Computed values

At the PBE level, the (010) surface of W₂MoGeSi₅ (No. 42) (20.4 Å thin film) shows an average DOS within approximately ±0.2 eV of the Fermi level of 0.327 states/eV per atom.
According to r2SCAN, PdNiGeSi (No. 31) has an average DOS within approximately ±0.2 eV of the Fermi level of 0.292 states/eV per atom.